Formula & System & Theory & Remark & Result \\
\hline
gaseous sulfur hexafluoride (SF6) & S atom (bonded to 6 F), gas phase, single molecule & CCSD(T) with a fixed core hole on r2SCAN+rVV10 geometries & - & S 2p3/2 CLS relative to S coordinated to 2 H in an isolated H$_2$S molecule 9.98 eV \\
clean (100)-oriented TiN surface & S atom (bonded to Ti of the surface) of adsorbed atomic S, at a coverage of 0.86/nm² & RPBE ΔSCF on r2SCAN+rVV10 geometries & not checked against measurements; a bond of the surface opens & XPS chemical shift of S 2p3/2 vs. S bonded to 2 H in H$_2$S(g) (adsorbate-free surface work function added) -7.59 eV \\
Si(100)(2×1) with 0.5 ML OH and 0.5 ML H paired on each dimer, with OH confined to one side of the row & S atom (in F2S, which has no bond to the surface; bonded to 2 F; accepting an H bond from O) of reacted SF4 (split into F2S (with no bond to the surface) and 2 × F (on Si)), at a coverage of 0.85/nm² & r2SCAN ΔSCF on r2SCAN+rVV10 geometries & not checked against measurements; the surface is metastable, as it has a lower form; other products may be lower; less sure, as electrons probably drifted into a level that the hole pulls down; a charge-transfer final state, so the main line may lie higher & S 2p3/2 CLS relative to S coordinated to 4 F in an isolated SF$_4$ molecule -7.00 eV; screening term in ΔE$_B$(S 2p3/2) relative to S bound to 4 F in SF$_4$(g) -3.31 eV \\
W(110), with half a layer of O in threefold hollows (2×1) & S atom (in C2H5S; bonded to C, and to 3 W of the surface) of reacted EtSH (split into C2H5S (on W) and H (on W)), coverage 0.88 per nm² & r2SCAN ΔSCF on r2SCAN+rVV10 geometries & not checked against measurements; other products may be lower & core-level S 2p3/2 binding-energy shift (relative to S bonded to H and C in gaseous EtSH, after adding the adsorbate-free surface's work function) -1.61 eV; initial-state part of the S 2p3/2 shift (relative to S bonded to H and C in gaseous EtSH, after adding the adsorbate-free surface's work function) 1.98 eV; final-state (screening) part of the S 2p3/2 shift (relative to S bonded to H and C in gaseous EtSH, after adding the adsorbate-free surface's work function) -3.59 eV \\
(101) face of alpha-cristobalite SiO$_2$ carrying 4.9 hydroxyls per square nanometre as single silanols & S atom (in C8H21HfN2S; bonded to H and Hf; accepting an H bond from O) of the adsorbed product of the step O-Hf(NEt2)3* + H2S → O-Hf(NEt2)2(SH)* + HNEt2 (earlier: Hf(NEt2)4 binds at O-H and loses NEt2 as HNEt2), at a coverage of 0.61/nm² & PBEsol ΔSCF on r2SCAN+rVV10 geometries & not checked against measurements; the product may have lower forms & S 2p3/2 CLS relative to S coordinated to 2 H in an isolated H$_2$S molecule -2.73 eV \\
zinc-blende ZnS(110), with one H2S for each top Zn, a third of them split into SH and H & S atom (in C2H6S; bonded to H and C, and to Zn of the surface; donating an H bond to S) of reacted EtSH (bonded to the surface, from which H2S came loose), coverage 0.82 per nm² & PBEsol ΔSCF on r2SCAN+rVV10 geometries & not checked against measurements; the surface is metastable, as it has a lower form; other products may be lower & S 2p3/2 BE shift from S bonded to H and C in ethyl mercaptan vapor -0.97 eV \\
bare (100)-oriented germanium surface with asymmetric dimers in a primitive (2×2) pattern & S atom (in SH; bonded to H, and to Ge of the surface) of the adsorbed product of the step H2S → SH* + H* (H2S dissociates at a bond to H), at a coverage of 0.78/nm² & HSE06 ΔSCF on r2SCAN+rVV10 geometries & not checked against measurements; the product may have lower forms & S 2p3/2 CLS relative to S coordinated to 2 H in an isolated H$_2$S molecule -3.48 eV \\
bare ($\bar{1}$11) surface of monoclinic HfO$_2$ & S atom (in CH3S; bonded to C, and to 2 Hf of the surface; accepting an H bond from O) of reacted MeSH (split into CH3S (on Hf) and H (on O)), at a coverage of 0.76/nm² & r2SCAN ΔSCF on r2SCAN+rVV10 geometries & not checked against measurements; other products may be lower & core-level S 2p3/2 binding-energy shift (relative to S bonded to H and C in gaseous MeSH) -2.68 eV; initial-state part of the S 2p3/2 shift (relative to S bonded to H and C in gaseous MeSH) -0.36 eV; final-state (screening) part of the S 2p3/2 shift (relative to S bonded to H and C in gaseous MeSH) -2.32 eV \\